Simulation summary

crystal	space group	method	result
Co10Mn4TiGe5	I4/m	r²SCAN	net spin moment 1.10 μ_B/atom
BaTe2O7	C2/c	r²SCAN	calculated band-gap energy 1.19 eV